Relaxed structures from a DFT study of interstitial H near the interface of SiO2 on Si(001) (model 2)

They can include metastable forms and reference structures, such as a clean host or a free molecule. Learned potentials proposed many of the starting structures, and made any amorphous part.

A periodic cell (H7O84Si167, net moment 1 μB), relaxed in r2SCAN:
258
Lattice="12.1738 0 0 0 12.1738 0 0.0833 -0.0539 29.9199" pbc="T T T"
H 12.122 8.186 0.056
Si 9.071 6.96 0.207
Si 7.034 10.756 0.534
Si 4.103 5.245 0.661
O 7.85 7.941 0.654
Si 0.93 0.418 0.822
O 8.602 5.583 0.92
O 3.834 6.794 1.047
H 3.525 1.238 1.097
Si 10.061 3.017 1.088
Si 11.162 7.764 1.091
O 2.038 11.428 1.138
Si 4.91 1.765 1.21
Si 0.024 4.106 1.22
Si 10.907 11.653 1.26
Si 7.31 8.848 1.93
O 2.972 9.101 1.877
Si 6.141 0.057 2.205
Si 8.728 4.597 2.223
Si 1.126 2.341 2.301
Si 4.73 3.76 2.366
Si 3.526 7.65 2.404
Si 2.504 10.566 2.448
Si 9.911 1.158 2.477
Si 12.046 6.074 2.463
Si 10.985 9.662 2.462
Si 6.731 4.278 3.527
Si 5.576 8.001 3.49
Si 7.919 0.668 3.629
Si 9.021 9.193 3.614
Si 4.345 11.499 3.605
Si 2.95 3.009 3.677
Si 1.785 6.68 3.702
Si 10.261 5.465 3.816
Si 0.627 10.228 3.823
Si 11.634 1.819 3.872
Si 6.118 6.132 4.888
Si 3.666 1.164 4.968
Si 7.296 2.483 4.984
Si 2.379 4.841 5.046
Si 9.624 7.355 5.039
Si 4.923 9.712 5.003
Si 8.476 10.998 5.009
Si 0.034 12.111 5.122
Si 10.956 3.661 5.154
Si 1.206 8.434 5.162
Si 5.473 1.831 6.342
Si 4.278 5.484 6.299
Si 1.879 0.568 6.407
Si 9.096 3.039 6.422
Si 7.842 6.709 6.4
Si 11.484 7.893 6.427
Si 3.086 9.097 6.392
Si 6.687 10.358 6.391
Si 10.319 11.545 6.395
Si 0.602 4.275 6.479
Si 6.075 0.007 7.725
Si 4.865 3.663 7.705
Si 3.661 7.275 7.735
Si 9.723 1.197 7.756
Si 1.234 2.401 7.762
Si 8.482 4.877 7.76
Si 12.124 6.093 7.81
Si 7.264 8.537 7.763
Si 10.916 9.735 7.773
Si 2.46 10.922 7.759
Si 7.901 0.573 9.095
Si 11.57 1.782 9.114
Si 3.049 3.047 9.104
Si 6.668 4.248 9.117
Si 10.302 5.464 9.149
Si 1.812 6.722 9.111
Si 5.444 7.92 9.119
Si 9.092 9.129 9.124
Si 0.598 10.343 9.103
Si 4.265 11.574 9.103
Si 7.262 2.373 10.444
Si 2.414 4.88 10.448
Si 3.645 1.208 10.473
Si 10.927 3.602 10.46
Si 6.069 6.1 10.463
Si 9.705 7.32 10.482
Si 1.197 8.545 10.49
Si 4.843 9.761 10.471
Si 8.519 10.955 10.498
Si 12.18 12.14 10.511
Si 5.46 1.778 11.849
Si 9.092 2.93 11.784
Si 0.58 4.262 11.793
Si 4.241 5.488 11.808
Si 7.882 6.725 11.83
Si 11.521 7.949 11.845
Si 3.012 9.201 11.843
Si 6.667 10.373 11.819
Si 1.845 0.589 11.867
Si 10.36 11.516 11.89
Si 8.441 4.784 13.032
Si 1.226 2.455 13.15
Si 4.857 3.639 13.146
Si 12.067 6.079 13.129
Si 3.62 7.346 13.12
Si 9.717 1.156 13.237
Si 7.307 8.601 13.185
Si 10.968 9.72 13.332
Si 2.437 10.971 13.325
Si 6.032 12.126 13.259
Si 10.194 5.379 14.403
Si 1.749 6.729 14.39
Si 11.591 1.859 14.505
Si 3.061 3.041 14.509
Si 6.69 4.231 14.48
Si 5.455 7.963 14.468
Si 7.868 0.517 14.602
Si 9.087 9.177 14.68
Si 0.623 10.381 14.743
Si 4.276 11.498 14.752
Si 2.503 4.982 15.704
Si 6.207 6.156 15.732
Si 9.175 7.038 15.694
Si 7.398 2.449 15.839
Si 10.956 3.685 15.85
Si 12.158 0.16 16.024
Si 3.673 1.28 15.965
Si 1.297 8.424 15.96
Si 4.913 9.567 16.127
Si 8.5 10.986 16.164
O 7.708 6.62 16.343
O 10.276 7.08 16.91
Si 0.645 4.483 17.04
Si 4.181 6.012 17.035
Si 11.43 8.221 17.106
Si 5.581 1.981 17.194
Si 9.341 2.607 17.201
Si 10.114 0.271 17.263
Si 3.282 8.243 17.311
Si 1.823 0.859 17.361
Si 6.805 9.938 17.565
H 0.292 5.682 17.858
O 5.336 3.318 18.093
O 6.068 0.83 18.228
H 2.193 11.868 18.205
Si 1.499 2.931 18.525
O 9.103 3.359 18.664
Si 4.284 4.383 18.708
O 11.57 8.2 18.73
O 3.014 8.544 18.909
Si 6.052 11.602 19.021
O 2.917 3.57 19.055
O 9.926 10.163 19.262
Si 7.386 8.375 19.384
Si 10.502 11.667 19.434
O 6.343 7.114 19.512
O 8.945 7.837 19.504
O 4.553 11.402 19.621
Si 10.334 8.666 19.681
O 0.507 2.857 19.808
O 12.076 11.691 19.883
O 4.904 4.949 20.09
Si 8.909 3.209 20.267
O 7.087 11.701 20.269
Si 2.982 8.349 20.521
O 7.89 1.992 20.558
Si 5.429 6.371 20.649
H 7.144 9.202 20.588
O 9.663 0.102 20.682
O 2.344 0.041 20.812
O 10.334 2.883 20.954
O 8.274 4.511 20.998
O 4.129 7.289 20.982
O 1.496 7.929 21.003
Si 3.682 11.299 20.976
Si 8.127 0.473 21.056
O 11.006 8.698 21.137
Si 11.913 2.726 21.215
O 3.295 9.759 21.226
Si 0.771 12.097 21.203
O 0.17 1.29 21.821
O 11.768 6.379 21.823
Si 0.089 7.916 21.805
O 6.336 6.004 21.949
O 4.578 11.766 22.229
O 0.153 3.843 22.289
Si 7.368 4.801 22.324
O 0.695 10.949 22.313
H 7.937 0.327 22.5
O 6.61 3.432 22.767
Si 12.047 5.274 22.955
O 0.206 8.615 23.273
O 8.276 5.238 23.599
Si 0.091 10.204 23.599
O 1.192 5.772 23.722
Si 4.622 0.034 23.777
O 4.983 1.601 23.777
O 10.745 10.736 23.796
O 10.849 5.295 24.022
Si 6.144 2.654 24.111
O 3.169 11.936 24.438
Si 9.457 4.79 24.621
O 5.738 11.411 24.615
O 9.577 3.174 24.723
O 7.361 1.845 24.827
O 8.232 10.646 24.768
O 6.345 8.89 24.946
O 0.985 10.537 24.912
O 3.268 5.196 25.024
O 5.624 6.365 24.954
Si 9.754 11.095 25.026
O 5.542 3.755 25.118
O 9.699 0.538 25.23
Si 1.685 5.391 25.196
Si 6.75 10.402 25.342
Si 8.865 1.913 25.438
Si 4.776 5.105 25.512
Si 2.42 11.001 25.515
O 1 3.966 25.605
Si 6.072 7.612 25.878
O 3.341 9.722 25.883
O 9.235 5.452 26.085
O 1.312 6.608 26.203
O 10.327 10.179 26.228
O 2.929 2.457 26.601
O 7.409 7.25 26.711
O 0.471 1.547 26.811
Si 1.388 2.908 26.776
O 4.887 7.922 26.933
O 2.192 11.765 26.918
O 8.792 2.236 27.018
O 6.689 10.549 26.974
O 4.757 5.183 27.128
H 3.639 2.686 27.212
Si 8.303 6.03 27.275
Si 3.755 9.006 27.285
O 12.04 8.5 27.492
Si 1.117 7.431 27.588
Si 11.15 9.872 27.573
Si 0.923 0.233 27.68
O 7.329 4.826 27.775
O 2.449 8.301 27.925
O 12.033 11.205 27.855
O 5.45 2.933 28.084
O 1.113 3.7 28.143
Si 5.793 4.525 28.163
O 5.519 0.306 28.255
O 4.436 10.064 28.32
Si 5.849 10.879 28.351
O 9.295 0.152 28.487
Si 8.891 1.722 28.531
O 9.174 6.605 28.519
O 0.941 6.287 28.741
O 10.024 9.787 28.762
Si 5.877 1.683 29.038
O 1.269 0.762 29.175
O 7.471 1.823 29.294
Si 1.315 4.788 29.298
O 9.891 2.65 29.396
O 5.503 5.136 29.623
Si 9.403 11.095 29.578
O 2.893 4.7 29.73

A periodic cell (H7O84Si167, charge -1), relaxed in r2SCAN:
258
Lattice="12.1738 0 0 0 12.1738 0 0.0833 -0.0539 29.9199" pbc="T T T"
H 12.126 8.183 0.043
Si 9.076 6.951 0.194
Si 7.053 10.756 0.537
O 7.859 7.938 0.64
Si 4.115 5.243 0.656
Si 0.945 0.423 0.825
O 8.608 5.578 0.915
O 3.858 6.794 1.039
H 3.54 1.233 1.09
Si 10.073 3.015 1.087
Si 11.17 7.758 1.08
O 2.051 11.427 1.126
Si 4.924 1.761 1.206
Si 0.037 4.099 1.212
Si 10.922 11.654 1.257
Si 7.327 8.842 1.926
O 2.988 9.099 1.864
Si 6.156 0.056 2.205
Si 8.741 4.595 2.222
Si 1.142 2.341 2.303
Si 4.745 3.757 2.36
Si 3.543 7.649 2.397
Si 2.518 10.564 2.438
Si 9.926 1.157 2.477
Si 12.062 6.071 2.452
Si 10.998 9.658 2.453
Si 6.746 4.273 3.525
Si 5.593 8 3.486
Si 7.934 0.664 3.63
Si 9.038 9.187 3.609
Si 4.357 11.494 3.602
Si 2.968 3.005 3.677
Si 1.802 6.676 3.694
Si 10.28 5.46 3.81
Si 0.642 10.223 3.814
Si 11.651 1.815 3.873
Si 6.133 6.128 4.882
Si 3.683 1.159 4.969
Si 7.311 2.479 4.985
Si 2.395 4.837 5.044
Si 9.643 7.349 5.034
Si 4.941 9.709 5.001
Si 8.495 10.992 5.007
Si 0.053 12.104 5.12
Si 10.974 3.658 5.152
Si 1.224 8.429 5.155
Si 5.49 1.827 6.345
Si 4.295 5.481 6.296
Si 1.899 0.557 6.411
Si 9.115 3.033 6.42
Si 7.86 6.701 6.392
Si 11.504 7.885 6.422
Si 3.104 9.089 6.391
Si 6.706 10.353 6.39
Si 10.339 11.538 6.394
Si 0.62 4.265 6.481
Si 6.099 0.002 7.727
Si 4.879 3.662 7.704
Si 3.676 7.268 7.737
Si 9.743 1.191 7.756
Si 1.251 2.389 7.767
Si 8.502 4.871 7.756
Si 12.143 6.086 7.808
Si 7.281 8.526 7.757
Si 10.94 9.725 7.77
Si 2.483 10.911 7.766
Si 7.926 0.569 9.101
Si 11.588 1.765 9.123
Si 3.065 3.045 9.106
Si 6.687 4.245 9.112
Si 10.321 5.455 9.147
Si 1.827 6.716 9.117
Si 5.463 7.91 9.117
Si 9.112 9.111 9.112
Si 0.619 10.325 9.109
Si 4.295 11.563 9.107
Si 7.285 2.376 10.445
Si 3.668 1.204 10.464
Si 10.955 3.596 10.46
Si 2.424 4.875 10.456
Si 6.088 6.09 10.463
Si 9.731 7.312 10.481
Si 1.216 8.533 10.508
Si 4.871 9.746 10.479
Si 8.543 10.934 10.486
Si 12.191 12.114 10.519
Si 5.481 1.776 11.845
Si 9.123 2.928 11.781
Si 0.585 4.277 11.815
Si 4.256 5.487 11.805
Si 7.908 6.718 11.826
Si 6.708 10.349 11.822
Si 1.869 0.574 11.85
Si 11.535 7.93 11.865
Si 3.041 9.189 11.853
Si 10.372 11.447 11.9
Si 8.495 4.792 13.036
Si 1.25 2.446 13.122
Si 4.879 3.642 13.143
Si 3.631 7.328 13.134
Si 9.722 1.109 13.191
Si 12.098 6.093 13.188
Si 7.352 8.581 13.206
Si 6.041 12.108 13.237
Si 2.421 10.957 13.319
Si 10.979 9.664 13.394
Si 11.604 1.787 14.43
Si 1.752 6.847 14.449
Si 3.068 3.052 14.499
Si 6.723 4.266 14.457
Si 10.195 5.429 14.475
Si 5.494 7.937 14.456
Si 7.881 0.483 14.572
Si 4.275 11.491 14.719
Si 9.102 9.059 14.789
Si 0.668 10.284 14.779
Si 2.53 5.031 15.653
Si 6.385 6.206 15.745
Si 7.406 2.437 15.775
Si 10.951 3.593 15.752
Si 3.694 1.278 15.942
Si 8.883 6.877 15.859
Si 12.192 0.116 15.96
Si 1.077 8.357 16.119
Si 4.875 9.554 16.08
Si 8.514 10.959 16.154
Si 0.624 4.434 16.904
Si 4.235 6.071 16.971
Si 9.334 2.54 17.144
Si 10.147 0.261 17.19
Si 5.605 2.004 17.162
Si 3.202 8.265 17.224
Si 1.835 0.847 17.321
O 9.494 6.593 17.361
Si 6.752 9.97 17.505
O 12.11 5.716 17.688
O 5.368 3.363 18.027
O 6.118 0.906 18.245
H 2.212 11.87 18.182
Si 10.733 6.226 18.349
Si 1.517 2.948 18.434
O 9.015 3.193 18.641
Si 4.301 4.428 18.624
O 2.935 3.6 18.947
O 3.073 8.553 18.862
O 10.419 10.097 18.932
Si 6.064 11.639 18.963
O 11.131 7.595 19.087
H 10.262 5.256 19.332
Si 10.672 11.652 19.314
O 6.37 7.104 19.501
Si 7.144 8.555 19.466
O 4.583 11.476 19.611
O 0.528 2.948 19.729
Si 10.28 8.75 19.789
O 8.712 8.367 19.921
O 12.199 11.864 19.862
O 4.884 4.959 20.044
O 7.142 11.626 20.182
Si 8.908 3.103 20.254
Si 3.002 8.38 20.463
Si 5.418 6.37 20.613
H 6.478 9.296 20.561
O 9.721 12.038 20.581
O 7.981 1.854 20.67
O 2.437 0.132 20.861
O 10.366 2.837 20.891
Si 8.222 0.298 21.02
O 8.248 4.415 20.956
O 4.133 7.308 20.965
O 1.502 7.991 20.955
Si 3.735 11.33 20.969
Si 11.952 2.824 21.14
Si 0.855 0.059 21.21
O 11.079 8.986 21.178
O 3.304 9.796 21.172
O 0.288 1.447 21.818
Si 0.114 8.078 21.786
O 6.331 5.974 21.907
O 11.699 6.576 21.865
O 0.114 4.021 22.151
O 4.65 11.718 22.243
Si 7.353 4.764 22.273
O 0.723 11.111 22.343
H 8.058 0.051 22.454
O 6.581 3.413 22.741
Si 12.012 5.402 22.913
O 0.315 8.739 23.265
O 8.269 5.207 23.545
Si 0.126 10.316 23.597
O 1.168 5.829 23.706
Si 4.656 0.019 23.778
O 4.989 1.59 23.774
O 10.759 10.785 23.793
O 10.831 5.331 23.998
Si 6.138 2.656 24.097
O 3.2 11.936 24.434
Si 9.446 4.8 24.585
O 9.593 3.187 24.716
O 5.764 11.424 24.654
O 7.367 1.871 24.82
O 8.253 10.635 24.782
O 5.622 6.366 24.949
O 6.348 8.893 24.946
O 0.978 10.641 24.944
O 3.256 5.22 24.99
Si 9.769 11.113 25.026
O 5.527 3.76 25.095
O 9.693 0.554 25.235
Si 1.671 5.416 25.167
Si 8.869 1.935 25.432
Si 6.772 10.397 25.357
Si 4.759 5.107 25.492
Si 2.435 11.042 25.53
O 0.985 3.989 25.574
Si 6.064 7.614 25.872
O 3.32 9.737 25.898
O 9.204 5.466 26.047
O 1.315 6.62 26.199
O 10.354 10.202 26.224
O 2.942 2.523 26.52
Si 1.395 2.933 26.741
O 7.393 7.256 26.72
O 0.486 1.566 26.805
O 4.87 7.923 26.917
O 2.238 11.818 26.935
O 8.8 2.255 27.014
O 6.714 10.528 26.99
O 4.738 5.175 27.11
H 3.633 2.623 27.183
Si 8.289 6.027 27.259
Si 3.752 9.012 27.289
O 12.052 8.51 27.488
Si 1.122 7.435 27.587
Si 11.174 9.89 27.568
Si 0.945 0.258 27.682
O 7.314 4.818 27.745
O 12.07 11.215 27.85
O 2.453 8.302 27.937
O 5.443 2.921 28.067
O 1.141 3.714 28.117
Si 5.779 4.515 28.14
O 5.537 0.298 28.25
O 4.449 10.06 28.323
Si 5.867 10.871 28.36
O 9.305 0.164 28.48
Si 8.899 1.733 28.524
O 9.168 6.586 28.505
O 0.944 6.288 28.735
O 10.044 9.804 28.753
Si 5.884 1.68 29.031
O 1.277 0.788 29.18
O 7.478 1.835 29.282
Si 1.324 4.789 29.289
O 9.899 2.657 29.392
O 5.503 5.127 29.601
Si 9.418 11.107 29.573
O 2.898 4.705 29.731

A periodic cell (H7O84Si167, charge -1), relaxed in r2SCAN:
258
Lattice="12.1738 0 0 0 12.1738 0 0.0833 -0.0539 29.9199" pbc="T T T"
H 12.134 8.195 0.048
Si 9.078 6.957 0.192
Si 7.045 10.759 0.54
O 7.862 7.943 0.645
Si 4.12 5.26 0.665
Si 0.943 0.429 0.832
O 8.618 5.583 0.914
O 3.888 6.815 1.047
H 3.529 1.243 1.115
Si 10.073 3.022 1.093
Si 11.174 7.765 1.08
O 2.055 11.437 1.13
Si 4.915 1.77 1.216
Si 0.037 4.103 1.214
Si 10.922 11.657 1.262
Si 7.333 8.848 1.931
O 3.001 9.115 1.867
Si 6.157 0.066 2.206
Si 8.747 4.605 2.225
Si 1.146 2.35 2.307
Si 4.75 3.77 2.364
Si 3.557 7.666 2.403
Si 2.525 10.576 2.443
Si 9.934 1.162 2.481
Si 12.069 6.078 2.453
Si 11.004 9.663 2.458
Si 6.753 4.284 3.525
Si 5.604 8.016 3.497
Si 7.942 0.67 3.626
Si 9.043 9.193 3.612
Si 4.363 11.509 3.607
Si 2.973 3.02 3.68
Si 1.813 6.689 3.691
Si 10.287 5.468 3.813
Si 0.65 10.231 3.819
Si 11.658 1.823 3.878
Si 6.147 6.139 4.885
Si 3.693 1.176 4.97
Si 7.326 2.487 4.977
Si 2.41 4.856 5.044
Si 9.653 7.356 5.037
Si 4.956 9.73 5.009
Si 8.501 11 5.006
Si 0.065 12.113 5.125
Si 10.982 3.666 5.156
Si 1.239 8.439 5.16
Si 5.511 1.837 6.337
Si 4.314 5.49 6.3
Si 1.912 0.571 6.414
Si 9.121 3.04 6.422
Si 7.871 6.712 6.397
Si 11.516 7.893 6.423
Si 3.124 9.102 6.392
Si 6.719 10.376 6.404
Si 10.344 11.545 6.39
Si 0.634 4.284 6.473
Si 6.114 0.031 7.743
Si 4.92 3.666 7.698
Si 3.706 7.283 7.736
Si 9.742 1.192 7.753
Si 1.266 2.414 7.757
Si 8.513 4.88 7.761
Si 12.157 6.096 7.81
Si 7.292 8.54 7.759
Si 10.948 9.736 7.765
Si 2.514 10.927 7.767
Si 7.931 0.605 9.131
Si 11.587 1.795 9.092
Si 3.11 3.031 9.077
Si 6.71 4.259 9.135
Si 10.33 5.471 9.147
Si 1.857 6.72 9.1
Si 5.49 7.917 9.135
Si 9.118 9.135 9.113
Si 0.638 10.342 9.083
Si 4.323 11.565 9.129
Si 2.503 4.866 10.401
Si 3.693 1.208 10.479
Si 7.319 2.419 10.502
Si 10.938 3.601 10.458
Si 6.121 6.105 10.492
Si 9.726 7.33 10.473
Si 1.248 8.549 10.472
Si 4.913 9.748 10.508
Si 8.52 10.948 10.494
Si 0.039 12.153 10.465
Si 0.666 4.206 11.684
Si 1.87 0.565 11.841
Si 4.289 5.477 11.818
Si 11.558 7.955 11.798
Si 3.063 9.176 11.844
Si 10.372 11.561 11.812
Si 5.5 1.788 11.871
Si 9.126 3.037 11.889
Si 7.934 6.749 11.872
Si 6.74 10.313 11.905
Si 12.205 6.029 12.96
Si 1.269 2.436 13.108
Si 3.728 7.346 13.137
Si 9.73 1.161 13.214
Si 4.953 3.661 13.181
Si 8.516 4.923 13.209
Si 10.983 9.785 13.225
Si 7.381 8.536 13.337
Si 2.452 10.946 13.304
Si 6.049 12.106 13.256
Si 1.788 6.737 14.288
Si 10.459 5.489 14.41
Si 11.619 1.836 14.456
Si 3.1 3.018 14.468
Si 7.878 0.515 14.588
Si 6.69 4.403 14.609
Si 5.519 7.827 14.598
Si 9.262 9.172 14.73
Si 0.598 10.349 14.67
Si 4.273 11.471 14.731
Si 2.429 4.945 15.608
Si 10.592 7.451 15.727
Si 7.372 2.474 15.784
Si 10.946 3.634 15.807
Si 0.88 8.281 15.833
Si 3.677 1.252 15.943
Si 12.161 0.122 15.958
Si 6.255 6.202 16.107
Si 4.747 9.501 16.087
Si 8.487 10.96 16.151
Si 0.644 4.369 16.96
Si 4.02 5.979 16.952
Si 10.113 0.264 17.201
Si 5.576 2.003 17.166
Si 9.291 2.559 17.152
O 10.03 6.852 17.165
Si 2.977 8.152 17.247
Si 1.824 0.775 17.322
Si 6.672 9.929 17.503
O 0.198 5.695 17.871
O 5.292 3.351 18.032
H 2.199 11.767 18.144
O 6.106 0.901 18.241
Si 10.945 6.267 18.373
Si 1.499 2.845 18.467
Si 4.198 4.384 18.645
O 9.012 3.186 18.667
O 2.829 8.479 18.863
O 10.468 10.045 18.928
O 2.895 3.479 19.046
Si 6.03 11.632 18.951
H 10.2 5.275 19.14
O 11.282 7.563 19.263
Si 10.66 11.615 19.31
Si 7.156 8.514 19.444
O 6.323 7.102 19.522
O 4.545 11.489 19.599
O 0.44 2.855 19.709
O 8.748 8.264 19.801
Si 10.302 8.714 19.814
O 12.174 11.851 19.881
O 4.82 4.955 20.033
O 7.098 11.612 20.178
Si 8.874 3.09 20.275
Si 2.9 8.352 20.477
Si 5.359 6.36 20.607
H 6.602 9.273 20.587
O 9.679 11.989 20.556
O 7.955 1.831 20.676
O 2.403 0.133 20.873
O 10.32 2.835 20.947
O 4.063 7.301 20.935
Si 8.19 0.27 21.011
O 8.202 4.406 20.956
Si 3.696 11.322 20.954
Si 11.913 2.798 21.15
O 1.435 7.988 21.065
O 3.253 9.788 21.112
Si 0.824 0.047 21.233
O 10.991 9.001 21.255
O 0.248 1.43 21.85
O 6.264 5.952 21.909
O 11.608 6.58 21.927
Si 12.201 8.081 21.861
O 0.118 4.03 22.107
O 4.609 11.673 22.24
Si 7.313 4.764 22.276
H 8.039 0.016 22.446
O 0.704 11.088 22.359
O 6.57 3.403 22.762
Si 11.982 5.377 22.919
O 0.23 8.743 23.338
O 8.245 5.23 23.53
Si 0.087 10.332 23.63
O 4.955 1.573 23.741
O 1.139 5.818 23.704
Si 4.623 0.002 23.766
O 10.732 10.839 23.81
O 10.818 5.253 24.014
Si 6.093 2.64 24.101
O 3.172 11.934 24.437
Si 9.401 4.791 24.583
O 5.734 11.415 24.647
O 9.502 3.178 24.721
O 8.225 10.627 24.782
O 7.296 1.844 24.857
O 6.319 8.887 24.948
O 3.232 5.252 24.998
O 5.62 6.35 24.964
O 0.948 10.659 24.969
Si 9.731 11.123 25.044
O 5.465 3.742 25.09
Si 1.645 5.425 25.17
O 9.636 0.557 25.276
Si 6.742 10.392 25.355
Si 8.8 1.93 25.46
Si 4.732 5.104 25.498
Si 2.413 11.048 25.543
O 0.974 3.993 25.585
Si 6.044 7.61 25.88
O 3.295 9.74 25.906
O 9.175 5.48 26.037
O 1.279 6.631 26.194
O 10.326 10.202 26.231
O 2.936 2.515 26.5
Si 1.394 2.933 26.743
O 7.373 7.272 26.735
O 0.476 1.573 26.814
O 4.842 7.915 26.916
O 2.227 11.825 26.948
O 8.749 2.267 27.038
O 6.688 10.529 26.988
O 4.715 5.163 27.117
H 3.629 2.605 27.162
Si 8.272 6.037 27.259
Si 3.73 9.01 27.294
O 12.03 8.516 27.493
Si 1.097 7.439 27.587
Si 11.154 9.897 27.572
Si 0.93 0.263 27.69
O 7.298 4.825 27.74
O 12.051 11.222 27.849
O 2.431 8.302 27.941
O 5.443 2.916 28.07
O 1.172 3.711 28.126
Si 5.767 4.512 28.141
O 5.523 0.296 28.261
O 4.434 10.054 28.328
Si 5.851 10.868 28.364
O 9.297 0.174 28.492
Si 8.878 1.74 28.544
O 9.16 6.59 28.503
O 0.921 6.286 28.73
O 10.03 9.811 28.761
Si 5.871 1.678 29.042
O 1.265 0.792 29.186
O 7.463 1.827 29.314
Si 1.321 4.795 29.293
O 9.884 2.667 29.4
O 5.5 5.127 29.602
Si 9.409 11.115 29.583
O 2.89 4.738 29.753
